First-principles data

RPBE on r²SCAN+rVV10 geometries run on one Hf atom on free-standing monolayer 1T-HfSe2 with one Se vacancy in the upper face (remark: the same calculation in r2SCAN+rVV10 missed its lab check; a site away from the opening is lower) finished: binding energy (at its deepest site, against the free atom, positive if bound) = 4.15 eV, energy relative to an adatom on the pristine sheet (at its deepest site) = -0.15 eV